Computed values

SrTiO₃ in non-crystalline form, reaction Sr-O + H2O → Sr-OH + H-O of one molecule with one Sr-O bond, at one 2.59 Å bond picked as typical, with the attacked Sr bonded to 7 O, and the leaving O to 1 Ti and 3 Sr at angles of 106°, 110° and 118° to the bond, with the molecule beside it, before it reacts
functional: r2SCAN+rVV10
remark: a learned potential made the glass; other bonds change too
Bader effective charge of the Sr being attacked: 1.65 e
Bader charge on the leaving O atom: -1.29 e
Bader charge on the O atom of the molecule: -1.34 e
Bader effective charge of the H atom that undergoes transfer: 0.63 e